DFT results

compound; space group; theory; result
Mg3Tl5Br12; P-62m; r2SCAN+rVV10; "Tl 6s partial density of states at the Fermi level per eV per Tl atom 0.42; Tl 6p partial density of states at the Fermi level per eV per Tl atom 0.020; Br 4p partial density of states at the Fermi level per eV per Br atom 0.33"
IrCl4F6; P2_1/c; r2SCAN+rVV10; "Ir 5d partial density of states at the Fermi level per eV per Ir atom 1.25; Cl 3p partial density of states at the Fermi level per eV per Cl atom 0.28; F 2p partial density of states at the Fermi level per eV per F atom 0.16"
Cs2KNiBr6; P-3m1; r2SCAN+U+rVV10; "Ni 3d partial density of states at the Fermi level per eV per Ni atom 0.20; Br 4p partial density of states at the Fermi level per eV per Br atom 0.33"
Y3Ge; P4_2/n; r²SCAN; "Y 4d partial density of states at the Fermi level per eV per Y atom 0.89; Ge 4s partial density of states at the Fermi level per eV per Ge atom 0.014; Ge 4p partial density of states at the Fermi level per eV per Ge atom 0.14"